Q: What does r2SCAN meta-GGA give for Hf₅S (C2/m, no. 12)?
A: The mean distance between the sulfur site and the 12 closest atoms is 3.067 Å.